DFT results

lutetium pyrosilicate (Lu₂Si₂O₇) [Fd3̄m, cubic], +1% uniaxial strain along [110] / MACE-MPA-0 (machine-learned potential) / strain energy E_s 0.855 meV per atom / uniaxial stress (+ tensile, − compressive) 2.745 GPa
Hf2AuAl3 [R-3m], +2.4% biaxial strain in the (11-20) plane, other dimensions held / MACE-MPA-0 (machine-learned potential) / strain energy E_s 21.56 meV per atom / average in-plane stress (σ_xx + σ_yy)/2 (tensile > 0) 7.606 GPa
calcite-type gallium borate, -1.2% biaxial strain in the (0001) plane / PET-MAD-S 1.6 (machine-learned potential) / strain energy E_s 4.097 meV per atom / average in-plane stress (σ_xx + σ_yy)/2 (tensile > 0) -6.477 GPa
Mo₂WTaSe₈ [Cm, monoclinic], +2.25% uniaxial strain along [010] / DFT (LDA) / strain energy E_s 5.276 meV per atom / uniaxial stress (+ tensile, − compressive) 3.652 GPa
ordered Ge₀.₂₅Si₀.₇₅O₂ [Cmmm, orthorhombic], +3% biaxial strain in the (010) plane / rigid-ion Morse (force field) / strain energy E_s 30.24 meV per atom / average in-plane stress (σ_xx + σ_yy)/2 (tensile > 0) 17.76 GPa
YIn₃Sc₄N₈ [Pm, monoclinic], +1.6% biaxial strain in the (001) plane, other dimensions held / PET-MAD-S 1.6 (machine-learned potential) / strain energy E_s 8.809 meV per atom / average in-plane stress (σ_xx + σ_yy)/2 (tensile > 0) 6.979 GPa
ordered HfVSi₁.₅Ge₀.₅ [Pm, monoclinic], +1.6% biaxial strain in the (001) plane / SevenNet-0 (machine-learned potential) / strain energy E_s 2.211 meV per atom / average in-plane stress (σ_xx + σ_yy)/2 (tensile > 0) 1.292 GPa
W3MoGeSi7 [I4mm], -3% biaxial strain in the (110) plane / SevenNet-0 (machine-learned potential) / strain energy E_s 22.86 meV per atom / average in-plane stress (σ_xx + σ_yy)/2 (tensile > 0) -8.912 GPa
GaIn₂BAs₄ [I4̄, tetragonal], -1% biaxial strain in the (100) plane / PET-OMat-S (machine-learned potential) / strain energy E_s 1.528 meV per atom / average in-plane stress (σ_xx + σ_yy)/2 (tensile > 0) -1.055 GPa
ordered Mg₀.₂₅Zn₀.₇₅O [Pmm2, orthorhombic], +1.5% biaxial strain in the (001) plane / rigid-ion Morse (force field) / strain energy E_s 1.115 meV per atom / average in-plane stress (σ_xx + σ_yy)/2 (tensile > 0) 0.961 GPa
high-temperature clinoenstatite (magnesium metasilicate) [C2/c, monoclinic], +3% biaxial strain in the (001) plane, other dimensions held / DFT (r2SCAN) (remark: doubtful) / strain energy E_s 13.60 meV per atom
AlB2-type hafnium diboride, +1.5% uniaxial strain along [0001] / PET-OMat-S (machine-learned potential) / strain energy E_s 2.604 meV per atom / uniaxial stress (+ tensile, − compressive) 5.534 GPa
titanium dioxide (TiO₂) [Fd3̄m, cubic], +3% biaxial strain in the (001) plane / DFT (PBEsol) / strain energy E_s 8.321 meV per atom / average in-plane stress (σ_xx + σ_yy)/2 (tensile > 0) 1.912 GPa
Cu₂NF [P4̄m2, tetragonal], +3% biaxial strain in the (001) plane, other dimensions held / PET-OMat-S (machine-learned potential) / strain energy E_s 12.30 meV per atom / average in-plane stress (σ_xx + σ_yy)/2 (tensile > 0) 5.141 GPa
ordered CoGa₀.₅Al₀.₅ [P4/mmm, tetragonal], +1% uniaxial strain along [110] / PET-OMat-S (machine-learned potential) / strain energy E_s 0.800 meV per atom / uniaxial stress (+ tensile, − compressive) 2.203 GPa
Ba2In2O5 [Ima2], +1.5% uniaxial strain along [001] / DFT (PBE) / strain energy E_s 1.255 meV per atom / uniaxial stress (+ tensile, − compressive) 1.623 GPa
ordered Na₀.₅Li₀.₅IrO₂ [P2/m, monoclinic], +2.4% biaxial strain in the (010) plane / DFT (PBE) / strain energy E_s 7.883 meV per atom / average in-plane stress (σ_xx + σ_yy)/2 (tensile > 0) 4.838 GPa
TaTiSi2 [Cmmm], -1% biaxial strain in the (001) plane / PET-OMat-S (machine-learned potential) / strain energy E_s 1.755 meV per atom / average in-plane stress (σ_xx + σ_yy)/2 (tensile > 0) -1.911 GPa
MgNa₂Se₂ [Ibam, orthorhombic], +2.4% uniaxial strain along [001], other dimensions held / PET-OMat-S (machine-learned potential) / strain energy E_s 1.408 meV per atom / uniaxial stress (+ tensile, − compressive) 0.705 GPa
cubic barium titanate, -1% biaxial strain in the (001) plane / DFT (LDA) / strain energy E_s 3.149 meV per atom / average in-plane stress (σ_xx + σ_yy)/2 (tensile > 0) -4.050 GPa
alpha-cristobalite silica [P4₁2₁2, tetragonal], -2% uniaxial strain along [001] / SevenNet-l3i5 (machine-learned potential) / strain energy E_s 0.859 meV per atom / uniaxial stress (+ tensile, − compressive) -0.885 GPa
ZnMnPI [Cm, monoclinic], +2.25% biaxial strain in the (010) plane / PET-OMat-S (machine-learned potential) (remark: doubtful) / strain energy E_s 3.870 meV per atom / average in-plane stress (σ_xx + σ_yy)/2 (tensile > 0) 1.003 GPa
aluminum nitride (AlN), +3.6% shear strain between [0001] and [1-100] / RPBE+D4 / strain energy E_s 4.648 meV per atom / stress in shear 4.018 GPa
zinc metatitanate (ZnTiO₃) [Pna2₁, orthorhombic], +3% biaxial strain in the (001) plane / DFT (PBE) / strain energy E_s 13.04 meV per atom / average in-plane stress (σ_xx + σ_yy)/2 (tensile > 0) 6.949 GPa
WMoN2 [P-3m1], +3.6% shear strain between [0001] and [11-20] / PET-OMat-S (machine-learned potential) / strain energy E_s 11.70 meV per atom / stress in shear 10.09 GPa
Al₅Cu₂Ni₂Ir [Cm, monoclinic], +1% biaxial strain in the (001) plane / PET-OMat-S (machine-learned potential) / strain energy E_s 2.118 meV per atom / average in-plane stress (σ_xx + σ_yy)/2 (tensile > 0) 2.452 GPa
ScCsRb₂F₆ [I4/m, tetragonal], -2.4% biaxial strain in the (110) plane / DFT (r2SCAN) / strain energy E_s 6.062 meV per atom / average in-plane stress (σ_xx + σ_yy)/2 (tensile > 0) -1.810 GPa
VHfO₄ [P2₁, monoclinic], +2% biaxial strain in the (010) plane / DFT (PBE) (remark: doubtful) / strain energy E_s 5.789 meV per atom
Cr₂CuAgSe₄ [Cm, monoclinic], +3% biaxial strain in the (001) plane / MACE-MPA-0 (machine-learned potential) / strain energy E_s 11.70 meV per atom / average in-plane stress (σ_xx + σ_yy)/2 (tensile > 0) 2.978 GPa
ordered Li₀.₈Na₀.₂F [I4/mmm, tetragonal], +1.12% shear strain between [001] and [100] / DFT (PBEsol) / strain energy E_s 0.157 meV per atom / stress in shear 0.500 GPa
Cs2PtCl6 [Fm-3m], +0.75% uniaxial strain along [001] / DFT (PBE) / strain energy E_s 0.063 meV per atom / uniaxial stress (+ tensile, − compressive) 0.083 GPa
Ta₃CN₂ [C2/m, monoclinic], -1% uniaxial strain along [100] / PET-OMAD-S (machine-learned potential) / strain energy E_s 1.399 meV per atom / uniaxial stress (+ tensile, − compressive) -4.218 GPa